Q: What does HISS give for an O vacancy near the interface of nitrided SiO2 on 4H-SiC(11-20) (0.6 Å into the amorphous SiO2 from interface 1, at a site bonded to 2 Si) (remark: one site in one model; one charge is only metastable; the same calculation in HSE06 missed its lab check)?
A: The Fermi level above the 4H-SiC VBM at which charge states 0 and -1 have equal formation energy is 5.20 eV.